{"compound": "Li₂HfMoO₆", "space_group": "C2, #5", "system": "-0.8% (010) biaxial strain", "method": "PBE", "average volume per atom [Å³ per atom]": 12.4}